Computed values

## Mg2Si3O8 (C2/m, monoclinic), (110) surface plane, 4.7 Å film
HSE06 results
electron affinity χ: 3.02 eV

## Pd5AuInBi (Immm, orthorhombic)
r²SCAN results
alloy formation enthalpy from the I4/mmm parent compounds Pd5AuIn2 and Pd5AuBi2: -8.941 meV/atom

## Nb3Ag2 (I4/mmm, tetragonal), (110) surface plane, 7.1 Å film
r2SCAN+D3(BJ) results
surface energy γ: 2.23 J m⁻²

## MgCu2I4 (I-42m)
PBEsol results
formation energy per atom: -0.67 eV/atom